Simulation summary

harmonic transition-state theory on r2SCAN+rVV10//rev-vdW-DF2 predicts that the surface reaction Si2H6_ads → SiH3SiH2_ads + H_ads on Ir(211) with 12.8 × 10¹⁴ cm⁻² of preadsorbed F (surface cell area 1.09 nm²) (remark: the same calculation in rev-vdW-DF2 missed its lab check on clean surfaces' barriers; the layer rearranges into a higher form than its reference, and a lower one may exist; an adsorbate has partly split; an adsorbed state may be short-lived; the barrier may be too low, as DFT didn't follow the whole path; an earlier saddle may be higher) has a log10 of the site-normalized backward rate constant in s⁻¹ at unit coverages, 300 °C of -3.2.
harmonic transition-state theory on rev-vdW-DF2 gives the transfer of one hydrogen atom from CH3CH2I* to the surface, leaving CH2CH2I*, on Rh(111) initially covered with 1.9 Cp rings/nm² (surface cell area 1.57 nm²) (remark: this method missed its lab check on clean surfaces' barriers; an adsorbed state may be short-lived; only an estimate, as no saddle converged; further bonds break past the saddle) a log10 of the site-normalized backward rate constant in s⁻¹ at unit coverages, 300 °C of 7.8.